Simulation summary

According to r²SCAN, LiNbO3-type LiReO₃ has a computed VBM–CBM gap of 0.00 eV. At the r²SCAN level, Sr2InN (Cmcm) shows a charge-current spin polarization Pj (majority spin positive) of 0.0 %, a lowest plasma frequency ωp along any direction of 0.81 eV, a maximum plasma frequency (r2SCAN) of 3.69 eV, a ρ × λ of 33.7 10⁻¹⁶ Ω m², a ρλ figure of merit along the optimum axis of 17.5 10⁻¹⁶ Ω m² and a product of bulk resistivity and mean free path along the least favourable axis of 209.4 10⁻¹⁶ Ω m². According to r2SCAN, for the best-conducting or the mean polarisation, orthorhombic LuPdGa (Pnma, orthorhombic) has a lowest plasmon energy (best-conducting or mean polarization) of 14.08 eV. According to r2SCAN, of the electrons alone, rhombohedral KAgCl₂ (R3̄m, rhombohedral) has an optical index n of 1.746 and a birefringence magnitude of 0.079. Experiment gives LaRhO3 (Pnma) a band gap of 1.35 eV. According to HSE06, LaRhO3 (Pnma) has a computed VBM–CBM gap of 2.14 eV. At the r²SCAN level, monoclinic KBiF₄ (P2₁/m, monoclinic) shows a total magnetic moment per atom of 0.00 μB per atom. At the r²SCAN level, kyawthuite (BiSbO₄) (C2/c, monoclinic) shows an electron effective mass m* of 0.75 m_e. According to r²SCAN, rhombohedral CaLuSe₂ (R3̄m, rhombohedral) has a formation energy of -2.04 eV per atom. At the r²SCAN level, monoclinic CaTi₃N₄ (C2/m, monoclinic) shows a total magnetic moment per atom of 0.00 μB per atom. At the HSE06 level, RbAc2CuTeSe3 (Cmcm) shows a computed VBM–CBM gap of 2.22 eV. At the r2SCAN, for the best-conducting or the mean polarisation level, rhombohedral Mg₂CuAl₃ (R3̄m, rhombohedral) shows a lowest plasmon energy (best-conducting or mean polarization) of 14.59 eV. At the the Wannier-Mott model (on r2SCAN's masses and permittivity) level, LiSrGaH6 (F-43m) shows a Wannier–Mott exciton Rydberg energy Ry* of 0.237 eV and a Wannier-Mott exciton radius of 7.4 angstrom.